NH adsorbed on Co(0001), surface cell area 0.85 nm² / rev-vdW-DF2 (remark: not checked against measurements) / mean energy of formation per adsorbate from NH3(g) and H2(g) at 15.3 per nm² 0.26 eV / mean energy of formation per adsorbate from NH3(g) and H2(g) at 16.5 per nm² 0.41 eV / mean energy of formation per adsorbate from NH3(g) and H2(g) at 18.8 per nm² 0.66 eV
SiF overlayer on CoSi(100) with both Co and Si exposed, surface cell area 1.17 nm² / RPBE//rev-vdW-DF2 (remark: not checked against measurements; lies above a mixture of thinner and denser layers in rev-vdW-DF2) / E_f/adsorbate (mean) at 13.7 per nm², gas references HF, SiH4 and H2 -0.79 eV
an adlayer of atomic C on Al-terminated Al3Ti(110), 1.4 nm² cell / RPBE//rev-vdW-DF2 (remark: not checked against measurements; the surface itself rearranges; may be far too high, as forms that rebuild the surface were set aside) / mean energy of formation per adsorbate from CH4(g) and H2(g) at 11.4 per nm² 2.16 eV
Al/Rh(111) adlayer system with atomic Al, surface cell area 1.01 nm² / r2SCAN+rVV10//rev-vdW-DF2 (remark: not checked against measurements; lies above a mixture of thinner and denser layers in rev-vdW-DF2; the slab's lower magnetic state isn't used) / mean formation energy per adsorbate at 4.0 per nm², against Al(s) -1.21 eV / mean formation energy per adsorbate at 6.0 per nm², against Al(s) -1.28 eV
BH adsorbed on Cu(111), surface cell area 0.9 nm² / RPBE//rev-vdW-DF2 (remark: at best metastable in rev-vdW-DF2) / mean energy of formation per adsorbate from BH3(g) and H2(g) at 17.7 per nm² -0.65 eV / mean energy of formation per adsorbate from BH3(g) and H2(g) at 22.2 per nm² -0.46 eV
an adlayer of WCp on Si-terminated tetragonal WSi2(112), 1.66 nm² cell / r2SCAN+rVV10//rev-vdW-DF2 (remark: not checked against measurements) / average formation energy per adsorbed species at 0.6 per square nanometre, referred to solid tungsten and the gases CH4 and H2 4.31 eV / average formation energy per adsorbed species at 1.2 per square nanometre, referred to solid tungsten and the gases CH4 and H2 4.34 eV / average formation energy per adsorbed species at 1.8 per square nanometre, referred to solid tungsten and the gases CH4 and H2 4.33 eV / average formation energy per adsorbed species at 2.4 per square nanometre, referred to solid tungsten and the gases CH4 and H2 4.37 eV / average formation energy per adsorbed species at 3.0 per square nanometre, referred to solid tungsten and the gases CH4 and H2 4.63 eV / average formation energy per adsorbed species at 3.6 per square nanometre, referred to solid tungsten and the gases CH4 and H2 4.88 eV
adlayer of Cp on Ni(111), surface cell area 1.32 nm² / RPBE//rev-vdW-DF2 (remark: not checked against measurements) / mean energy of formation per adsorbate from CH4(g) and H2(g) at 0.8 per nm² 6.11 eV / mean energy of formation per adsorbate from CH4(g) and H2(g) at 1.5 per nm² 6.21 eV / mean energy of formation per adsorbate from CH4(g) and H2(g) at 2.3 per nm² 6.28 eV / mean energy of formation per adsorbate from CH4(g) and H2(g) at 3.0 per nm² 6.50 eV
adlayer of Cp on Mo(321), surface cell area 1.67 nm² / optB88-vdW//rev-vdW-DF2 (remark: not checked against measurements; a forced packing, past saturation) / mean energy of formation per adsorbate from CH4(g) and H2(g) at 4.8 per nm² 4.62 eV / mean energy of formation per adsorbate from CH4(g) and H2(g) at 5.4 per nm² 5.06 eV